DFT results

1. beta-MoSi2 in P6222, Cu substituting for Si, 1 in 18: r2SCAN computed gap between filled and empty levels 0.000 eV
2. nickel gold indium antimonide (Ni2AuInSb) in P3m1, No. 156: r²SCAN+rVV10 volume 16.7 Å³/atom
3. NbTi2Si2C5 in P3m1, neutral C-on-Si antisite (site 1 of 2), 30-atom cell: SG4 density of states within about 0.4 eV of the Fermi level 0.291 states/eV per atom
4. Ti10Ge3Si3 in Amm2, neutral Ge-on-Ti antisite (next to 3 Ge, 3 Si and 2 Ti), 32-atom cell: HSE06 density of states within about 0.4 eV of the Fermi level 0.440 states/eV per atom
5. calcium hafnium sulfide (CaHf4S8) in R-3m, No. 166, neutral vacant S site (3-fold site), 26-atom supercell, referenced to the pure elements: r2SCAN formation energy 4.50 eV
6. NaAlPb2O6 in R3, neutral Pb vacancy (site 1 of 2), 40-atom cell, from the pure elements: PET-OMat-S+D3(BJ) (machine-learned potential) formation energy 7.85 eV
7. MnSe2O5(001) surface in C2/c, No. 15, 7.6 Å thick: r2SCAN ionization energy 5.00 eV
8. hafnium zirconium tantalum nitride (HfZr2TaN4) in P-6m2, No. 187, neutral Zr antisite on the Hf site, 32-atom supercell, referenced to the pure elements: PET-MAD-S 1.6 (machine-learned potential) formation energy -0.08 eV
9. Cd4HgS3Se2 in Imm2, (010) surface, 10.5 Å film: GW (G0W0 from r²SCAN) computed band gap 2.50 eV
10. Rh-Co-Pt compound RhCoPt2 in R-3m, No. 166, (11-20)-oriented surface, 9.4 Å thick: PBEsol net magnetic moment 0.64 μB/atom
11. TiCu2 in Fd-3m, Sc substituting for Ti, 1 in 8: PBEsol density of states within about 0.4 eV of the Fermi level 1.125 states/eV per atom, spin polarisation near the Fermi level 31.22 %, net spin moment of the cell 11.27 μB, largest spin moment on one atom 1.199 μB
12. Pt-Pd-Ni compound Pt2PdNi4 in R3m, No. 160, (11-20)-oriented surface, 4.0 Å thick: EAM (force field) surface energy 2.19 J/m2